DFT results

1. C8H12Cl4N4O2V2 [P-1, no. 2], pressure: 0.5 GPa: SCAN+rVV10 net magnetic moment μ 0.06 μB/atom
2. TiSnPtS6 [R3, no. 146], biaxial ε∥ = +1%, (0001) plane: HSE06+D3 lattice parameter a 6.155 angstrom, c 17.50 angstrom, mass per unit volume 4.807 g/cm3, mean nearest-neighbour distance 2.408 angstrom, minimum distance from Sn to its nearest neighbors 2.544 angstrom, maximum distance from Sn to its first-shell neighbors 2.555 angstrom
3. K4Na2SbBi [P-6m2]: HSE06 theoretical band gap 0.60 eV
4. C2H6Hg2O6S2 [C2/c, no. 15]: HSE06+D3(BJ) theoretical minimum direct band gap 4.332 eV, orientationally averaged effective hole mass (harmonic average) 1.060 m_e